First-principles data

With binary-encounter-Bethe (BEB) theory on G0W0 levels//ωB97X-D3(BJ), we obtain for gaseous SrS (name: strontium monosulfide) (remark: not checked against measurements) a total electron-impact ionization cross section at 8 eV of 3.15 Å², a total electron-impact ionization cross section at 10 eV of 6.38 Å², a total electron-impact ionization cross section at 12 eV of 8.83 Å², a total electron-impact ionization cross section at 15 eV of 11.4 Å², a total electron-impact ionization cross section at 20 eV of 13.9 Å² and a total electron-impact ionization cross section at 30 eV of 15.7 Å².
With binary-encounter-Bethe (BEB) theory on Hartree-Fock orbitals with an ωB97M-V threshold, we obtain for gaseous HfCl(NH3) (name: amminechlorohafnium) (remark: not checked against measurements; its ionization threshold is unsure) a total electron-impact ionization cross section at 8 eV of 1.62 Å², a total electron-impact ionization cross section at 10 eV of 3.14 Å² and a total electron-impact ionization cross section at 12 eV of 4.36 Å².
Calculations on gaseous HfH3 (name: hafnium trihydride) with binary-encounter-Bethe (BEB) theory on G0W0 levels//ωB97X-D3(BJ) (remark: not checked against measurements) yield a total electron-impact ionization cross section at 8 eV of 0.0523 Å², a total electron-impact ionization cross section at 10 eV of 0.337 Å², a total electron-impact ionization cross section at 12 eV of 1.02 Å², a total electron-impact ionization cross section at 15 eV of 2.54 Å², a total electron-impact ionization cross section at 20 eV of 4.42 Å² and a total electron-impact ionization cross section at 30 eV of 6.27 Å².
Calculations on gaseous AsHPh (name: hydrido(phenyl)arsenic) with binary-encounter-Bethe (BEB) theory on G0W0 levels//ωB97X-D3(BJ) (remark: not checked against measurements) yield a total electron-impact ionization cross section at 8 eV of 0.0228 Å², a total electron-impact ionization cross section at 10 eV of 0.462 Å², a total electron-impact ionization cross section at 12 eV of 1.69 Å², a total electron-impact ionization cross section at 15 eV of 4.08 Å², a total electron-impact ionization cross section at 20 eV of 8.18 Å² and a total electron-impact ionization cross section at 30 eV of 13.9 Å².
Calculations on gaseous IrH(chd) (name: (1,3-cyclohexadiene)hydridoiridium) with binary-encounter-Bethe (BEB) theory on G0W0 levels//ωB97X-D3(BJ) (remark: not checked against measurements) yield a total electron-impact ionization cross section at 8 eV of 0.0428 Å², a total electron-impact ionization cross section at 10 eV of 1.09 Å², a total electron-impact ionization cross section at 12 eV of 2.70 Å², a total electron-impact ionization cross section at 15 eV of 5.76 Å², a total electron-impact ionization cross section at 20 eV of 10.9 Å² and a total electron-impact ionization cross section at 30 eV of 18.0 Å².
With binary-encounter-Bethe (BEB) theory on G0W0 levels//ωB97X-D3(BJ), we obtain for gaseous Zr(SH)2 (name: bis(sulfanyl)zirconium) (remark: not checked against measurements; a ground state's spin is unsure) a total electron-impact ionization cross section at 8 eV of 0.226 Å², a total electron-impact ionization cross section at 10 eV of 0.901 Å², a total electron-impact ionization cross section at 12 eV of 2.57 Å², a total electron-impact ionization cross section at 15 eV of 5.19 Å², a total electron-impact ionization cross section at 20 eV of 8.74 Å² and a total electron-impact ionization cross section at 30 eV of 12.7 Å².
With binary-encounter-Bethe (BEB) theory on G0W0 levels//ωB97X-D3(BJ), we obtain for gaseous Ga(OiPr)2 (name: diisopropoxogallium) (remark: not checked against measurements) a total electron-impact ionization cross section at 8 eV of 0.00143 Å², a total electron-impact ionization cross section at 10 eV of 0.198 Å², a total electron-impact ionization cross section at 12 eV of 0.900 Å², a total electron-impact ionization cross section at 15 eV of 3.02 Å², a total electron-impact ionization cross section at 20 eV of 8.25 Å² and a total electron-impact ionization cross section at 30 eV of 15.9 Å².
Calculations on gaseous GaH2(NH3) (name: amminedihydridogallium) with binary-encounter-Bethe (BEB) theory on G0W0 levels//ωB97X-D3(BJ) (remark: not checked against measurements) yield a total electron-impact ionization cross section at 8 eV of 0.350 Å², a total electron-impact ionization cross section at 10 eV of 0.821 Å², a total electron-impact ionization cross section at 12 eV of 1.49 Å², a total electron-impact ionization cross section at 15 eV of 2.55 Å², a total electron-impact ionization cross section at 20 eV of 4.13 Å² and a total electron-impact ionization cross section at 30 eV of 6.24 Å².